DFT results

Crystal, Symmetry, System, Method, Remark, Migration barrier (within the (001) plane) [eV], Top of the highest hop in which the guest moves (above the lowest guest-vacancy pair) [eV]
AlCTa2, "P63/mmc, #194", "vacancy-assisted Co migration, on the Al sublattice, in a pair with one Al vacancy", RPBE on r²SCAN geometries, not checked against measurements; a lower path may be missing; activation energies built on it missed their lab check, 0.71, 0.71